| Crystal | Symmetry | Method | ε′(633 nm) | Imaginary part of the dielectric function at 633 nm |
|---|---|---|---|---|
| CsCl-type GdAl | Pm-3m, #221 | r2SCAN meta-GGA | 2.0 | 30 |
| Hf6NiTe2 | P-62m | r2SCAN meta-GGA | -0.89 | 18 |